Calculated properties

When monoclinic Ga2 Ni8 Sb1(001) in C2/m (5.5 Å slab) is calculated with r2SCAN, the workfunction is 4.63 eV.
We ran r2SCAN on the (001) surface of Sc6Ru5Sn in Immm (20.3 Å film) and found that its workfunction is 3.96 eV.